Computed values

At the VASP (PBEsol) level, a 4H-SiC crystal grown in hydrogen (10^−1 bar, 2175 °C, anion share 1) with Al incorporated at 10^16.7 cm⁻³ (remark: hydrogen from H2 or its compound with the anion, whichever gives it the lower chemical potential) shows a decimal logarithm of the hole number density per cubic centimetre of 16.50, a log10 of the compensating charge density in cm⁻³ of 14.89 and a dopant supersaturation of -2.44 eV. At the r2SCAN+rVV10 level, the (010) surface of BaLaRh2Si2 (Pmma) (remark: perhaps lowered by a distortion) shows an E$_{surf}$ of 0.2 J m-2. At the HSE (33% exact exchange) with PBEsol spin-orbit shift level, Be-doped GaAs (10^19.1 cm⁻³) grown at 700 °C with an anion share of 0.6 shows an acceptor ionization energy E$_A$ of 0.0205 eV. At the DFT code (r2SCAN) level, a crystal of SnO with sodium doping of 10^17.9 per cm³, thermally annealed at 275 °C following 295 °C growth at anion share 1 under hydrogen at 10^−2.5 bar (remark: hydrogen from H2 or its compound with the anion, whichever gives it the lower chemical potential) shows a decimal logarithm of the hole number density per cubic centimetre of 19.35, an acceptor ionization energy E$_A$ of 0.0606 eV, a common logarithm of the solubility per cubic centimeter of 19.11 and a dopant supersaturation of -0.156 eV. At the DD-RSH-CAM with spin-orbit coupling level, rhombohedral CaPb$_2$I$_6$ (R$\bar{3}$m) shows a calculated difference between the lowest direct and fundamental band gaps (E$_{dir}$ − E$_g$) in DD-RSH-CAM of 0.00 eV. According to r2SCAN+rVV10, NaBiO3 (C2/m) has a magnetization M of 0.0 μB/atom. According to r2SCAN+rVV10, a tetragonal Ti$_2$OsAu$_2$(001) slab (I4/mmm) has an E$_{surf}$ of 2.0 J m-2. According to the study of a defect (r2SCAN, along one configuration coordinate), Ge on As's site in CsAsO2 (Pbcm) has a Huang–Rhys parameter S of the defect center of 21.1.